Calculated properties

According to HSE06, LiHfON in Pmmn has a calculated minimum direct band gap of 1.96 eV, a calculated electronic band gap Eg with SOC included of 1.84 eV, a D_calc of 8.56 g/cm^3 and an energy relative to competing phases of 27 meV per atom.